First-principles data

Within PET-OMat-S (machine-learned potential), KNaSn7 (P3m1) is found to have a bulk modulus of 30 GPa.
Within r²SCAN, Ga2AlSb3 (Imm2) (at 8 GPa) is found to have a bulk modulus of 88 GPa.
rock salt indium monophosphide was studied in PBEsol, where its bulk modulus equals 86 GPa. When it is measured, the bulk modulus is 130 GPa (NaCl, high-pressure phase, extrapolated to zero pressure, ADXD).
ZrSiC2 (R3m) was studied in SevenNet-l3i5 (machine-learned potential) (remark: doubtful: the cell is unstable against strain in DFT), where its bulk modulus equals 151 GPa.